Computed values

Task: estimate the PBEsol ΔSCF on r²SCAN+rVV10 geometries result for a Sn atom (in C8H25N4Sn; bonded to 4 N, and to N of the surface) of reacted Sn(NMe2)4 (turned into C8H25N4Sn (with H from the slab, on Hf and N)) on aminated monoclinic HfO2(001) (bridging NH2: 3.8 nm⁻², bridging OH: 3.8 nm⁻²) (coverage = 0.95/nm2) (remark: its lab check passed, but had no case like this; the surface is metastable, as it has a lower form; its calibration, in a metal, may not carry over; other products may be lower).
Answer: core-level Sn 3d5/2 binding energy (from the vacuum level of the adsorbate-free surface, calibrated to one measured line) 490.40 eV